{"compound": "Cu4ZnCdGe2S4Te4", "space_group": "P1, no. 1", "method": "PBEsol+D3(BJ)", "remark": "doubtful: it includes the strain energy of another functional's geometry", "energy relative to the composition-weighted average of Cu2CdGeS2Te2 and Cu2ZnGeS2Te2 in their C2 forms [meV atom⁻¹]": 3.606}